DFT results

Compound, Symmetry, Theory, Density [g/cm³], Energy above competing phases [meV/atom], Cohesive energy [eV/atom], States at Fermi level [per eV per atom]
lutetium cobalt carbide (LuCoC2), Amm2, r2SCAN+rVV10, 9.59, -56, 6.65, 0.38